Computed values

HSE06 ΔSCF on r2SCAN geometries predicts that a defect pair of H at an interstitial site and H at an interstitial site in zinc-blende ZnSe (charge 0, atom: Se with 4 Zn at 2.44 to 2.49 Å, 2.9 Å from the defect) (remark: such values missed their lab check, which had only other elements) has a Se 3d core-level shift (CLS) referenced to the ideal bulk crystal of -0.06 eV.

HSE06 ΔSCF on HSE06+D3(BJ) geometries predicts that a Se atom (bonded to 3 W at 2.49 to 2.52 Å; 3.0 Å from the defect's centre; 1.7 Å into the monolayer WSe2 from the interface) at an O dangling bond (backed by two Hf) with Cl in place of the O (charge 0; 0.9 Å into the amorphous HfO2 from the interface) in a stack of single-layer WSe2 with an amorphous HfO2 overlayer (remark: atoms' shifts narrowly missed their lab check; one small model of the interface) has a ΔBE Se 3d vs. the mean reference line in pristine monolayer WSe2 of -0.17 eV.